Calculations on Y2SiSe (I41/amd) with r²SCAN+rVV10 yield a calculated energy band gap of 0.0 eV.